{"formula": "Ge2BiSb3Te8", "sg": "Cm", "case": "-1.5% uniaxial strain along [010]", "xc": "GGA-PBEsol", "cell length a [Å]": 26.43, "b lattice parameter [Å]": 4.186, "cell length c [Å]": 7.436, "crystallographic density D_x [g/cc]": 7.064, "average nearest-neighbour interatomic distance [Å]": 2.960, "smallest first-neighbour distance of antimony [Å]": 2.977}